DFT results

wurtzite AlN [P63mc], Hf on Al's site next to a vacancy of Al, charge +1, spin 3/2, about Cs symmetry, nucleus: N with 3 Al at 1.89 to 1.94 Å, 3.54 Å from the atom with the most spin by PBEsol on HSE06 geometries (remark: the ground state is unsure) -> ¹⁴N Fermi contact hyperfine constant 6.87 MHz, ¹⁴N dipolar HFCC A$_{dip}$ (A∥ = A$_{iso}$ + 2A_dip) 9.89 MHz, ¹⁴N NQCC 4.08 MHz, Voronoi spin population of the atom 0.670 electrons
wurtzite gallium nitride, Ge$_{\mathrm{Ga}}$-Cd$_{\mathrm{Ga}}$, charge +1, spin 1/2, about C1 symmetry, nucleus: N with 3 Ga at 1.94 to 1.95 Å and 1 Cd at 2.27 Å, with the most spin by HSE06 -> ¹⁴N Fermi contact hyperfine constant 20.9 MHz, ¹⁴N dipolar HFCC A$_{dip}$ (A∥ = A$_{iso}$ + 2A_dip) 27.4 MHz, ¹⁴N NQCC 3.77 MHz, EFG asymmetry parameter η 0.03, Voronoi spin population of the atom 0.566 electrons, s-projected spin magnetization within the atom's PAW sphere 0.015 electrons
h-boron nitride, V$_{\mathrm{B}}$-N$_{\mathrm{B}}$, at the measured lattice, charge 0, spin 1/2, about Cs symmetry, nucleus: N with 2 B at 1.39 Å, with the most spin by PBEsol on HSE06 geometries -> ¹⁴N Fermi contact hyperfine constant 88.1 MHz, ¹⁴N dipolar HFCC A$_{dip}$ (A∥ = A$_{iso}$ + 2A_dip) 22.2 MHz, ¹⁴N NQCC 0.79 MHz, Voronoi spin population of the atom 0.460 electrons